compound  space group  theory  elastic constant C11 [GPa]  elastic constant C12 [GPa]  elastic constant C13 [GPa]  elastic constant C22 [GPa]  elastic constant C23 [GPa]  elastic constant C33 [GPa]
orthorhombic perovskite CrCaO3  -  r²SCAN+U  305  115  139  358  132  317
Ga4Cu2Zr3  C2/m  r²SCAN  229  89.5  53.6  251  76.7  249